Calculated properties

Q: What does ωB97M-V/C-PCM//B3LYP-D4 give for H3O⁺-assisted cleavage of the Si–O bond by HF in water for the SiF3-OSi(OSiH3)3 cluster model of SiO2 (extra explicit H2O: 3, etchant: 1 mol/L, preassociated, mechanism: associative, path: alternative to lowest found) (remark: this method missed its lab check)?
A: The ΔG‡ at 25 °C (maximum rise in G from the reactants or any prior minimum) is 57.8 kJ/mol.